{"formula": "monoclinic La2AgRuO6", "sg": "No. 14", "case": "transition: Néel", "xc": "r2SCAN fit to orders", "Curie-Weiss temperature by the fit to orders [K]": -44}